Computed values

crystal  system  method  density of electronic states g(E) within roughly 0.2 eV on either side of the Fermi level [states/eV per atom]
epsilon-Au$_{3}$In (100)  9.4 Å slab  PBEsol  0.424